First-principles data

When Li4BaAs2 (R-3m) is calculated with SevenNet-l3i5 (machine-learned potential) (remark: without LO-TO splitting), the highest Γ-point phonon frequency is 355 cm⁻¹.
We ran r²SCAN on Li substituting for Pd (next to 10 Pd and 2 Sn) in Pd5Sn (R32) (1 in 20) and found that its energy of substitution is -0.71 eV.
We ran HSE06 on MoTa2Zr2C5 (#12) and found that its electronic DOS in a window of about ±0.4 eV centered on the Fermi energy is 0.223 states/eV per atom.
We ran PBEsol on Sr-site Ba (Ba_{Sr}) in SnSr2O4 (#138) (1 out of 8) and found that its energy of substitution is 0.23 eV.
We ran PBEsol+DMFT on Mn-site Re (Re_{Mn}) in Co2MnGe (#225) (1 out of 8) and found that its largest persistent d-electron local moment in the paramagnet is 3.432 Bohr magnetons and its instantaneous d-shell moment (maximum over sites) is 3.606 Bohr magnetons.
We ran rVV10 on Hf-site Cr (Cr_{Hf}) in HfSe3 (#11) (1 out of 8) and found that its energy of substitution is 3.37 eV.
When Zn-site Sn (Sn_{Zn}) in perovskite ZnGeO3 (#62) (1 out of 8) is calculated with r²SCAN+D3(BJ), the energy of substitution is 3.17 eV.
When the (100) surface of MoP2 (Cmc21) (4.7 Å film) is calculated with MS-PBEl (remark: doubtful: it includes the strain energy of another functional's geometry), the surface energy is 2.30 J m-2.
When a neutral Ge-on-Zr antisite (Ge_{Zr}) (4-fold site) in Zr3GeO8 (#121) (24-atom supercell) is calculated with HSE06, the calculated maximum bandgap in the neighbourhood of the Fermi energy is 5.556 eV and the calculated energy gap between occupied and unoccupied states is 5.556 eV.
We ran mTASK on Ge substituting for Al (site 2 of 4) in Al2TeSe (P3m1) (1 in 16) (remark: doubtful: the moment doesn't fit the electron count, so bands are partly filled on this k-mesh) and found that its total magnetization of the cell is 0.786 Bohr magnetons and its largest atomic spin magnetic moment is 0.195 Bohr magnetons.
We ran r²SCAN on the (001) Ni7Nb2 surface (#12) (11.7 Å slab) and found that its electronic DOS in a window of about ±0.2 eV centered on the Fermi energy is 0.877 states/eV per atom.
We ran PBEsol on a neutral interstitial Cu atom (Cu_{i}) in TlGeSbBr6 (#149) (27-atom supercell, referenced to the pure elements) and found that its formation energy is 2.11 eV.
When the (100) MnCaSb2 surface (#129) (6.4 Å slab) is calculated with PBEsol+SOC (remark: not the ground state), the work function φ is 3.80 eV.
We ran BEEF-vdW on Ga3In2NiY3 (#189) (remark: doubtful: it includes the strain energy of another functional's geometry) and found that its ΔEf is -0.50 eV/atom.
We ran LDA on Mg2Ag2In (P4/mbm) (remark: doubtful) and found that its electronic DOS in a window of about ±0.4 eV centered on the Fermi energy is 0.268 states/eV per atom.
When Ru3Ti2Zr (#123) is calculated with PBEsol, the electronic DOS in a window of about ±0.2 eV centered on the Fermi energy is 0.281 states/eV per atom, the arithmetic mean of the Voigt and Reuss shear moduli is 98.44 GPa, the Young's modulus (Voigt–Reuss–Hill average) is 256.9 GPa, the C11 is 401.9 GPa, the C12 is 116.2 GPa and the C13 is 136.7 GPa.